compound; system; theory; remark; transition level above valence band of GaN (0/-1) [eV]
an O vacancy with added H near the interface of Al2O3 on GaN(0001); 4.8 Å into the amorphous Al2O3 from interface 1, the Ga face, (0001), of GaN against Al2O3; TASK; "one site in one model; a metastable level in HSE06; includes a wider rearrangement of the stack; the same calculation in HSE06 missed its lab check"; 2.86